Pd4Ba3Ge4 [Immm]; DFT (r2SCAN); absorption cross section per unit volume of a small sphere in water from 400 to 700 nm 28 μm²/μm³; absorption cross section per unit volume of a small sphere in water from 700 to 1350 nm 7.5 μm²/μm³